Computed values

According to GGA-PBEsol, NaAlSi (space group P4/nmm) has a density of states within about 0.4 eV of the Fermi energy of 0.155 states/eV per atom.

According to GGA-PBEsol, a neutral Ge interstitial (Ge_i) in Ge3Si7 (space group Cm) (30-atom host supercell) has a theoretical HOMO-LUMO energy gap ΔEHL of 0.000 eV.

At the GGA-PBEsol level, GeMg2N4Sn (space group Pc) shows a volume per atom of 13 Å³/atom.

According to GGA-PBE, Ge substituting for Sb (next to 3 Ga and 1 In) in InGa2PSb2 (space group P3m1) (1 in 8) has a density of states within about 0.4 eV of the Fermi energy of 0.148 states/eV per atom.